DFT results

Compound & Space group & Case & Functional & Result \\
\hline
Ba2 I1 Sb1 & P4/mmm, #123 & +2.4% isotropic strain within the (001) plane & PET-OMAD-S (machine-learned potential) & strain energy per atom 9.381 meV per atom; average in-plane normal stress (+ tensile, − compressive) 1.367 GPa \\
PbZrO3 & Amm2 & +1.5% biaxial strain in the (100) plane & PBEsol & strain energy per atom 4.521 meV per atom; average in-plane normal stress (+ tensile, − compressive) 3.216 GPa \\
β-Sn3N4 & P63/m & -0.75% uniaxial strain along [11-20] & PBE & strain energy per atom 0.234 meV per atom; axial stress under uniaxial loading (tensile positive) -0.505 GPa \\
beta-hafnium molybdate & C2/c, #15 & +1% isotropic strain within the (001) plane & PBEsol & strain energy per atom 1.336 meV per atom; average in-plane normal stress (+ tensile, − compressive) 1.960 GPa \\
Mo1 Re2 Ti1 & Fm$\bar{3}$m, #225 & -2% isotropic strain within the (110) plane & PET-OMat-S (machine-learned potential) & strain energy per atom 19.22 meV per atom; average in-plane normal stress (+ tensile, − compressive) -10.47 GPa \\
rhombohedral NdOF & R-3m & -1.5% biaxial strain in the (0001) plane & CHGNet 0.3.0 (machine-learned potential) & strain energy per atom 3.589 meV per atom; average in-plane normal stress (+ tensile, − compressive) -2.574 GPa \\
Al1 Co2 Ir1 Ti2 & Amm2, #38 & (100) plane strained biaxially by +1.5%, remaining dimensions unchanged & PET-OMat-S (machine-learned potential) & strain energy per atom 6.892 meV per atom; average in-plane normal stress (+ tensile, − compressive) 5.184 GPa \\
Nb1 O8 Ti3 & P2/m, #10 & +3% isotropic strain within the (100) plane & SevenNet-l3i5 (machine-learned potential) & strain energy per atom 15.49 meV per atom; average in-plane normal stress (+ tensile, − compressive) 7.481 GPa \\
TaO2F & P42/mmc & -1.5% biaxial strain in the (001) plane & PET-OMat-S (machine-learned potential) & strain energy per atom 10.71 meV per atom; average in-plane normal stress (+ tensile, − compressive) -7.741 GPa \\
ordered Sc$_{0.5}$In$_{0.5}$N & P3m1, #156 & (0001) plane strained biaxially by -3%, remaining dimensions unchanged & PET-OMAD-S (machine-learned potential) & strain energy per atom 29.83 meV per atom; average in-plane normal stress (+ tensile, − compressive) -11.34 GPa \\
Cu1 Se2 Tl1 & I$\bar{4}$2d, #122 & -2.25% isotropic strain within the (110) plane & LDA & strain energy per atom 7.945 meV per atom; average in-plane normal stress (+ tensile, − compressive) -2.296 GPa \\
Al1 Ni3 Zn2 & P4/mmm, #123 & uniaxially strained by +1.2% along [110] & PET-OMAD-S (machine-learned potential) & strain energy per atom 0.368 meV per atom; axial stress under uniaxial loading (tensile positive) 0.751 GPa \\
In2AlAsSb2 & Imm2 & +3.6% biaxial strain in the (100) plane & r2SCAN & strain energy per atom 24.94 meV per atom; average in-plane normal stress (+ tensile, − compressive) 3.455 GPa \\
In1 O4 Sc1 Zn1 & R3m, #160 & (11$\bar{2}$0) plane strained biaxially by +1.6%, remaining dimensions unchanged & PET-OMat-S (machine-learned potential) & strain energy per atom 6.106 meV per atom; average in-plane normal stress (+ tensile, − compressive) 4.542 GPa \\
Al7 Pt3 & Im$\bar{3}$m, #229 & -3% isotropic strain within the (110) plane & PET-MAD-S 1.6 (machine-learned potential) & strain energy per atom 18.92 meV per atom; average in-plane normal stress (+ tensile, − compressive) -6.240 GPa \\
titanium dioxide (TiO$_2$) & P3$_1$21, #152 & uniaxially strained by -0.8% along [1$\bar{1}$00] & PBEsol & strain energy per atom 0.229 meV per atom; axial stress under uniaxial loading (tensile positive) -0.391 GPa \\